First-principles data

At the LAK on r2SCAN geometries level, an In atom (bonded to 5 O at 2.05 to 2.25 Å) in amorphous InGaZnO4 (defect-free, quenched sample 5) (remark: such values missed their lab check, which had only other elements; a learned potential made the glass) shows a nuclear quadrupole interaction constant C_Q(¹¹⁵In) of -176 MHz. At the HSE06 on r2SCAN geometries level, an In atom (bonded to 5 O and 1 H; to 6 O without the defect; 2.02 Å from the defect) at an O vacancy holding two H (charge 0; as two H on metals; the missing O was bonded to 4 In; nearest metals In at 1.9 Å, In at 2.4 Å, In at 2.6 Å, In at 3.5 Å and In at 3.6 Å) in amorphous In-Ga-Zn oxide (In:Ga:Zn = 2:1:1) (remark: such values missed their lab check, which had only other elements; a learned potential made the glass; includes a lasting rearrangement of the glass) shows a nuclear quadrupole interaction constant C_Q(¹¹⁵In) of 135 MHz. At the HSE06 on r2SCAN geometries level, an In atom (neighbours O at 2.10, 2.11, 2.11 and 2.22 Å; H at 1.97 Å; nearest metal In at 3.24 Å; 1.97 Å from the defect) at an O vacancy holding one H (charge -1; as H on metal; the missing O was bonded to 3 In; nearest metals In at 2.1 Å, In at 2.2 Å, In at 2.4 Å, Ga at 2.9 Å and In at 3.5 Å) in In-Ga-Zn oxide (amorphous, 10:1:1 metal atomic ratio) (remark: such values missed their lab check, which had only other elements; a learned potential made the glass; it may ionize in a larger cell; metals trap two of the electrons, and in HSE06 such forms are almost never as stable as charge +1; includes a lasting rearrangement of the glass; the sign means little, as η is near 1) shows a nuclear quadrupole interaction constant C_Q(¹¹⁵In) of 267 MHz and a η (EFG) of 0.94.